Compound  Space group  System  Functional  Remark  Result
reaction AlH3I* + ScI2* → AlH2I* + ScHI2* on the Al/Sc-terminated Al3Sc(111) surface  -  -  rev-vdW-DF2  this method missed its lab check; a pose with a barely broken bond is lower; the barrier may be too low, as DFT didn't follow the whole path; a lower minimum lies just before the saddle; the top lies below the separated reactants or products  activation energy relative to the separately adsorbed reactants -0.87 eV
adsorbed BI3 on Cu(111)  -  -  detailed balance with unit sticking on r2SCAN+rVV10//rev-vdW-DF2  the same calculation in rev-vdW-DF2 missed its lab check on binding energies; some starts fell apart, so it may be short-lived  log10 k_des (s⁻¹) at 200 °C -9.7; log10 k_des (s⁻¹) at 300 °C -5.2; log10 k_des (s⁻¹) at 400 °C -2.1
a-Ga2O3  -  O atom (neighbours Ga at 1.84 Å (which has 4 O), Ga at 1.95 Å (5 O), Ga at 1.99 Å (6 O)), non-defective cell, melt-quench realization 1, spectrum broadened by 1 eV, photon energies calibrated using the experimental ZnO peak  r2SCAN with half a core hole  such values missed their lab check; a learned potential made the glass  X-ray absorption onset E_onset at the O K edge (0.25 Mb criterion) 532.96 eV; center of gravity of the O K-edge absorption from 528 to 548 eV 539.36 eV; O K-edge NEXAFS peak position (1st of 2) 534.5 eV; O K-edge absorption peak energy (2nd of 2 peaks) 539.5 eV
amorphous SiO2 surface with an OH density of 4.1 nm⁻²  -  reaction O-H* + Ru(dmbd)(CO)3 → O-Ru(CO)3(dmbd·H)* (Ru(dmbd)(CO)3 = tricarbonyl(2,3-dimethylbutadiene)ruthenium) at a full inhibitor layer of butylphosphonic acid (bound by BuPO3H2 + OH* → PC4H10O3* + H2O; 3.4 per nm²), less one molecule per cell,, 1.45 nm² slab cell, gas phase at 10 Pa  transition-state theory on optB88-vdW//r2SCAN+rVV10  not checked against measurements; an unconfirmed saddle; one patch of a glass that a learned potential made; the slab has a lower form; with estimated vibrations  log10 k_fwd (k_fwd in s⁻¹, adsorbed reactant) at 250 °C -4.1
CH3NH2* → CH3* + NH2* on Al/Ni-terminated NiAl(110)  -  -  r2SCAN+rVV10//rev-vdW-DF2  the same calculation in rev-vdW-DF2 missed its lab check  reaction barrier measured from the adsorbed reactant 2.12 eV; Ea,app (from the gas-phase reactant) 0.92 eV
amorphous HfO2 surface with an OH density of 6.7 nm⁻²  -  reaction O-H* + Ru(tmm)(CO)3 → O-Ru(CO)3(tmm·H)* (Ru(tmm)(CO)3 = tricarbonyl(trimethylenemethane)ruthenium) at a full inhibitor layer of aniline (bound by aniline + OH* → C6H6N* + H2O; 4.2 per nm²), less one molecule per cell,, 1.19 nm² slab cell, gas phase at 10 Pa  transition-state theory on r2SCAN+rVV10  not checked against measurements; one patch of a glass that a learned potential made; with estimated vibrations  log₁₀ of the Arrhenius prefactor for the surface reaction starting from the adsorbed state, in s⁻¹, at 250 °C 11.9; log10 k_fwd (k_fwd in s⁻¹, adsorbed reactant) at 250 °C -16.7
amorphous In-Ga oxide (In:Ga = 1:5)  -  O atom (neighbours Ga at 1.81 Å (which has 4 O), Ga at 1.85 Å (4 O), Ga at 1.97 Å (5 O)), defect-free, quenched sample 1  r2SCAN ΔSCF  not checked against measurements; a learned potential made the glass  O 1s XPS binding energy shift vs. the mean over O atoms in the defect-free film 0.32 eV
gaseous NiCp(allyl)  -  name: (allyl)(cyclopentadienyl)nickel  ωB97M-V without VV10//ωB97X-D3(BJ)  not checked against measurements  mean static electronic polarizability ⟨α⟩ 17.1 Å^3
hydrogenated amorphous silicon carbonitride (SiCN:H) with 39% H (modelled as Si36N22C28H54)  -  reaction Si-H + NH3 → Si-NH2 + H2 of one molecule with one Si-H bond, at one 1.49 Å bond picked as typical, with the attacked Si bonded to 1 H and 3 C, and the leaving H to 1 Si  r2SCAN on r2SCAN+rVV10 geometries  not checked against measurements; the glass is a bond-switching model  reactant complex energy with respect to the isolated molecule and the empty glass 0.15 eV
gaseous OsCl  -  name: osmium monochloride  B2GP-PLYP-D3(BJ)//ωB97X-D3(BJ)  not checked against measurements  vertical detachment energy of the anion 2.34 eV
amorphous Si3N4 with 4.3 NH2 and 4.3 NH per nm²  -  reaction N-H* + HfCp(NMe2)3 → N-Hf(C5H5)(NMe2)2* + HNMe2 (HfCp(NMe2)3 = (cyclopentadienyl)tris(dimethylamido)hafnium) at a full inhibitor layer of acetylacetone (enol) (bound by Hacac + NH2* → C5H7O2* + NH3; 3.4 per nm²), less one molecule per cell,, 1.16 nm² cell  r2SCAN+rVV10  not checked against measurements; its edge-sharing tetrahedra may be unusually reactive; one patch of a glass that a learned potential made; the slab has a lower form  ΔE_rxn (separated reactants → separated products) 0.65 eV
amorphous indium gallium zinc oxide with an atomic ratio of In:Ga:Zn = 3:1:1  -  In atom (neighbours O at 2.04, 2.11, 2.12, 2.13 and 2.46 Å; nearest metal In at 3.33 Å; 2.45 Å from the defect) at an O vacancy (charge +1; the missing O was bonded to 2 In, 1 Ga and 1 Zn; nearest metals Ga at 1.9 Å, In at 2.4 Å, In at 2.5 Å, Zn at 2.5 Å and In at 3.6 Å)  HSE06 on r2SCAN geometries  not checked against measurements; a learned potential made the glass; it may ionize in a larger cell; this method's Ga and In couplings were 30 to 70% too small in two measured radicals; the isotropic part lacks core polarization; this form is never the stable one in HSE06  isotropic hyperfine interaction with the indium-115 nucleus 203 MHz; smallest-magnitude eigenvalue of the In-115 hyperfine matrix 200 MHz; intermediate-magnitude principal value of the ¹¹⁵In hyperfine tensor 201 MHz; largest-magnitude principal value of the ¹¹⁵In hyperfine tensor 208 MHz
TiN (100), bare  -  reaction [C4H10N]* + Ru(tmm)(CO)3 → [C4H10N]Ru(tmm)(CO)2* + CO (Ru(tmm)(CO)3 = tricarbonyl(trimethylenemethane)ruthenium) at a full inhibitor layer of butylamine (bound by BuNH2 → C4H10N* + ½ H2; 5.6 per nm²), less one molecule per cell,, 1.78 nm² slab cell, gas phase at 10 Pa  transition-state theory on optB88-vdW//r2SCAN+rVV10  not checked against measurements; a higher saddle may lie on the way; a spectator ligand has slipped on or left its metal; an unconfirmed saddle; with estimated vibrations  decadic logarithm of the reverse reaction rate constant, k in s⁻¹, at 250 °C 10.0; log10 γ (γ = reaction probability per collision) at 250 °C -21.8
amorphous Al2O3 with 7.2 OH per nm²  -  reaction O-H* + MoCp2H2 → O-MoH2(C5H5)* + CpH (MoCp2H2 = bis(cyclopentadienyl)dihydridomolybdenum) at a full inhibitor layer of aniline (bound by aniline + OH* → C6H6N* + H2O; 4.5 per nm²), 1.11 nm² cell, gas at 10 Pa  transition-state theory on rev-vdW-DF2//r2SCAN+rVV10  not checked against measurements; from a constrained structure, not a true saddle; one patch of a glass that a learned potential made; the final products' energy is unknown; the slab has a lower form; with estimated vibrations  log10 of the net turnover frequency in s⁻¹ at 150 °C, neglecting competing reactions -89.4; log10 of the net turnover frequency in s⁻¹ at 250 °C, neglecting competing reactions -72.4; log10 of the net turnover frequency in s⁻¹ at 350 °C, neglecting competing reactions -60.9
amorphous indium gallium zinc oxide with an atomic ratio of In:Ga:Zn = 5:1:3  -  O atom (bonded to 2 In, 1 Ga and 1 Zn at 2.05 to 2.13 Å), defect-free, melt-quenched sample 3  LAK on r2SCAN geometries  such values missed their lab check; a learned potential made the glass  C_Q (e²qQ/h) of ¹⁷O 2.63 MHz
reaction of Si(NH2)2(OH)-NH2 (SiN cluster model) with liquid water to break the Si-N bond  -  microsolvated by 3 additional waters, in pure water, associative channel  ωB97M-V/C-PCM//B3LYP-D4  this method missed its lab check; ωB97M-V's Si-N barriers are far below those from measured etch rates  Δ‡G at 25 °C (greatest increase from the reactants or any preceding local minimum) 70.1 kJ mol⁻¹; log10 of the pseudo-first-order Eyring rate constant per bond in s⁻¹ at 25 °C in pure water 0.5
polar orthorhombic (Pca21) Hf0.5Zr0.5O2 with Ca on 6.25% of the cation sites and compensating vacancies on 3.12% of the O sites  -  zero stress, single Hf15Zr15Ca2O62 SQS, single domain, axis 1 ∥ long axis, axis 3 ∥ P (fluorite reference)  r2SCAN+rVV10  not checked against measurements  elastic stiffness C44 84 GPa; elastic stiffness C55 77 GPa; elastic stiffness C66 108 GPa
rutile-structured TiO2 with 1 aluminum substituted for titanium and 1 interstitially incorporated hydrogen per 8 formula units  -  lowest in energy of the configurations sampled, zero-stress P1 structure, undistorted rutile axes a ≤ b, monodomain at 0 K with strain held fixed  r2SCAN+rVV10 with PBEsol's Born charges and ε∞  this method missed its lab check; undoped rutile TiO2 comes out much too soft  lowest principal static k-value 71.1; intermediate principal value of the static permittivity tensor 88.8; largest principal static dielectric constant 131
NH2_S defect in free-standing single-layer 2H-MoS2  -  -  HSE  such values missed their lab check  E(+/0) - E_VBM 0.86 eV; E_CBM - E(+/0) 1.36 eV; Fermi-level position of the +1/0 charge-state transition, with the vacuum level as zero -5.52 eV
ion-pair production in the gas phase (e + GaH2F → GaHF⁺ + H⁻ + e)  -  -  CCSD(T)//ωB97X-D3(BJ)  not checked against measurements  0 K thermochemical limit for the reaction 10.58 eV
an interstitial O2 molecule in amorphous In-Ga oxide (In:Ga = 2:1)  -  mean over sites beside voids  HISS  a learned potential made the glass; not checked against measurements, and a related check on crystals missed  correlation energy U including structural relaxation 0.58 eV
amorphous gallium zinc oxide with an atomic Ga:Zn ratio of 1:5  -  Zn atom (bonded to 3 O; to 4 O without the defect; 2.64 Å from the defect) at an O vacancy (charge +2; the missing O was bonded to 1 Ga and 2 Zn; nearest metals Zn at 2.3 Å, Zn at 2.6 Å, Zn at 2.7 Å, Zn at 2.7 Å and Ga at 3.1 Å)  r²SCAN  not checked against measurements; a learned potential made the glass; includes a lasting rearrangement of the glass; without the cell's charged background, about 0.2 eV higher per unit of positive charge; with the core hole its sign may differ  initial-state zinc 1s core-electron binding energy minus its mean value in the film without defects 0.71 eV; initial-state ΔBE(Zn 1s) vs. the same atom without the defect 1.10 eV
splitting of the SiH2-Si bond by F⁻ at a (100)-type edge atom of a water-solvated ten-atom silicon cage with dangling bonds saturated by hydrogen  -  3 additional explicit water molecules, 1 M etchant, direct pathway without adduct formation  B3LYP-D4/C-PCM  this method missed its lab check  Gibbs free energy rise ΔG (25 °C, between the two barrier-defining points of ωB97M-V) 121.1 kJ mol⁻¹
Mo(C6H6) adsorbed on Mo/N-terminated β-Mo2N(001)  -  -  RPBE//rev-vdW-DF2  the same calculation in rev-vdW-DF2 missed its lab check  formation energy relative to Mo(s), CH4(g) and H2(g) 7.83 eV
Ru(0001) clean surface  -  reaction RuO4 → RuO3* + O* (dissociative adsorption), 1.01 nm² supercell  RPBE//r2SCAN+rVV10  not checked against measurements  reaction energy at the most stable site found, from separated reactants to product -3.67 eV
reaction [HfF3(OH)(H2O)2](aq) ⇌ [HfF3(OH)2(H2O)]⁻(aq) + H⁺(aq)  -  -  PBE0-D3(BJ)/SMD//B3LYP-D4 with 12 explicit outer waters  the same calculation in ωB97M-V/SMD missed its lab check; the method's mean absolute error on like measurements is 2.2 log units  acid dissociation exponent at 25 °C 6.3
gas-phase reaction [Sc(SH)3]2 → 2 Sc(SH)3  -  -  ωB97M(2)//PBE0-D3(BJ)  not checked against measurements  dissociation enthalpy ΔH at 298 K 238.5 kJ mol⁻¹
surface reaction SiH3CH3_ads → CH3_ads + SiH3_ads on NbSi2(10-12), Si termination  -  -  harmonic transition-state theory on RPBE//rev-vdW-DF2  -  log10 kf(200 °C) in s⁻¹ -1.0; log10 kf(300 °C) in s⁻¹ 1.4; log10 kf(400 °C) in s⁻¹ 3.0; base-10 logarithm of the per-site reverse rate constant in s⁻¹ at 300 °C and unit coverages -0.8; log10 γ at 300 °C, γ = reaction probability per gas-surface collision -14.6
YNi4B  P6/mmm  -  RPBE  not checked against measurements  ρ₀λ product along a (constant mean free path approximation) 26.1 ×10⁻¹⁶ Ω m²; resistivity–mean free path product for transport along c, constant-λ approximation 9.77 ×10⁻¹⁶ Ω m²; (ρ₀λ)_avg, average over transport directions, constant mean free path 16.8 ×10⁻¹⁶ Ω m²
adsorbed O3 on a fluorinated monoclinic ZrO2 (-111) surface carrying 18.0 F atoms per nm²  -  molecular adsorption, coverage 0.75 nm⁻²  HSE06-D3//r2SCAN+rVV10  not checked against measurements; the surface is metastable, as it has a lower form  adsorption energy, negative when adsorption is favourable -0.32 eV
4H-SiC  P63mc  In on C's site, 4H polytype, hexagonal (h) C site, charge +2, 3 unpaired electrons, no free-carrier scattering, 1e20 defects/cm³, averaged over directions  r2SCAN + T-matrix and Boltzmann transport  this method missed its lab check on dopants that give free carriers; the defect's scattering is probably a little low; leaves out scattering by the defect's spin or reorientation  lattice thermal conductivity at 300 K with a boundary scattering length of 20 nm 23.7 W/m·K; lattice thermal conductivity at 300 K with a boundary scattering length of 100 nm 49.6 W/m·K; lattice thermal conductivity at 300 K with a boundary scattering length of 1000 nm 81.6 W/m·K
bare Pt(111)  -  reaction MoO2Cl* → MoO2* + Cl* (further dissociation; following MoO2Cl2 → MoO2Cl* + Cl*; the grafted Mo is bonded to three Pt of the surface), 1.07 nm² cell  transition-state theory on RPBE//r2SCAN+rVV10  not checked against measurements; its electronic state is in doubt  base-10 logarithm of the barrier-crossing rate constant in s⁻¹ at 100 °C 3.1; base-10 logarithm of the barrier-crossing rate constant in s⁻¹ at 200 °C 5.2; base-10 logarithm of the barrier-crossing rate constant in s⁻¹ at 300 °C 6.5; base-10 logarithm of the barrier-crossing rate constant in s⁻¹ at 400 °C 7.4